[r2SCAN] CaPtZn intermetallic [P-62m, #189]: real part of the dielectric function at 633 nm = -11, imaginary part of the dielectric constant at a wavelength of 633 nm = 18
[r2SCAN+U] NaCu2UI8 (sodium copper uranium iodide) [P-1, #2]: NN Cu–I separation = 2.55 Å, NN U–I separation = 2.97 Å, NN Na–I separation = 3.11 Å
[r2SCAN+rVV10] AgMnTe2 (silver manganese telluride) [P21/m, #11]: Mn local moment = 4.14 Bohr magnetons
[HSE06] Na2CrPN4 [I-4, #82]: calculated bandgap = 1.46 eV
[r2SCAN+rVV10] Y6BeBr10 (yttrium beryllium bromide) [P-1, #2]: net magnetic moment μ = 0.05 μ_B/atom
[r2SCAN] Rb3AgNp2O9 [P-3m1]: 5f orbital population per Np atom (occupied states) = 3.5, occupied Np 5f band center relative to the valence band maximum = -2.70 eV, 2p orbital population per O atom (occupied states) = 4.6, occupied O 2p band center relative to the valence band maximum = -2.70 eV
[r2SCAN] V4CrAl intermetallic [P2/m, #10]: avg. Bader charge (V) = 0.17 e, avg. Bader charge (Cr) = -0.35 e, avg. Bader charge (Al) = -0.31 e
[r2SCAN] Y2CSb [P63/mmc]: centroid of the occupied Sb 5p PDOS (E_F = 0) = -2.50 eV
[r2SCAN] Ni2PtAl3 [P-3m1]: 3d orbital population per Ni atom (occupied states) = 9.0, centroid of the occupied Ni 3d PDOS (E_F = 0) = -2.22 eV, 5d orbital population per Pt atom (occupied states) = 9.1, centroid of the occupied Pt 5d PDOS (E_F = 0) = -4.88 eV, 3p orbital population per Al atom (occupied states) = 2.3, centroid of the occupied Al 3p PDOS (E_F = 0) = -4.82 eV
[r2SCAN+rVV10] Bi5CuS8 [F-43m]: density-of-states mass of conduction electrons = 0.85 m0, effective density of states for electrons at T = 300 K = 2e+19 per cm³, gap to the next-higher conduction band = 0.41 eV, m_h* = 1.8 m0, m*_DOS,h = 10 m0, 300 K effective density of valence-band states N_V = 8.3e+20 per cm³
[r2SCAN + SOC] C16H12ClNOS [P-1, #2]: spin-splitting energy ΔE (VB) = 0.00 meV, valence-band spin-splitting constant = 0.00 eV Å, conduction-band spin splitting = 0.00 meV, coefficient α of the linear-in-k spin splitting in the conduction band = 0.00 eV Å
[r2SCAN] SrHfP2 [R3m]: cell volume per atom = 23.0 Å³/atom